BN in F-43m, K migration by the interstitial mechanism, path: the lowest for long-range travel, charge +1 by r2SCAN (remark: a rival form or path lies close; not checked against measurements) => migration barrier at a hydrostatic volume change of -1.5% 1.547 eV, migration barrier at a hydrostatic volume change of +1.5% 1.385 eV, migration barrier at -2% biaxial strain in the (001) plane in the most favourable orientation 1.496 eV, migration barrier at +2% biaxial strain in the (001) plane in the most favourable orientation 1.232 eV, migration barrier at -1% strain under uniaxial stress along [110] in the most favourable orientation 1.557 eV, migration barrier at +1% strain under uniaxial stress along [110] in the most favourable orientation 1.461 eV